First-principles data

## a-In–Ga–Zn–O with cation ratio In:Ga:Zn = 4:1:1, In atom (with a share of the trapped electrons; neighbours O at 2.04, 2.14, 2.17 and 2.21 Å; nearest metal In at 3.14 Å; 1.96 Å from the defect) at an O vacancy (charge 0; the missing O was bonded to 4 In; nearest metals In at 1.6 Å, In at 2.0 Å, In at 2.2 Å, In at 2.6 Å and Ga at 3.7 Å)
HSE06 ΔSCF on r²SCAN geometries results
remark: not checked against measurements; a learned potential made the glass; it may ionize in a larger cell
core-level In 3d binding-energy shift (relative to its element's mean in the defect-free film): -0.49 eV

## Zn-site-doped ZnO (P63mc, [La]/([La]+[Zn]) = 2.78%, N_La = 1.2×10²¹ cm⁻³), non-SOC calculation, ordered array of neutral impurities, host at its undoped r2SCAN lattice constants
HSE06 on r²SCAN geometries results
remark: not checked against measurements
Fermi level above the conduction band edge (undoped host with as many electrons in rigid bands): 1.175 eV
density of states at the Fermi level (undoped host with as many electrons in rigid bands): 1.9e+21 per eV per cm³